DFT results

Compound; System; Method; Remark; Core-level Ru 3d5/2 binding energy (from the Fermi level, calibrated to one measured line) [eV]; Core-level Ru 3d5/2 binding-energy shift (relative to the substrate's own line) [eV]; Initial-state part of the Ru 3d5/2 shift (relative to the substrate's own line) [eV]; Final-state (screening) part of the Ru 3d5/2 shift (relative to the substrate's own line) [eV]
Ru(0001) with one hcp-bound O atom per four top-layer Ru atoms (2×2 periodicity); "surface Ru atom (bonded to 9 Ru, and to Ge of the adsorbate; 1.2 Å below the adsorbate-free surface's top heavy atom) beside reacted GeCl4 (split into Cl2Ge (on O and Ru) and 2 × Cl (on Ru)), coverage 0.99 per nm²"; r2SCAN ΔSCF on r2SCAN+rVV10 geometries; "its lab check passed, but had no case like this; other products may be lower"; 279.76; -0.23; -0.30; 0.07